With LDA, we obtain for Al2B2P3Sb in R3m, No. 160 a hole eff. mass (directional harmonic avg.) of 0.317 m_e.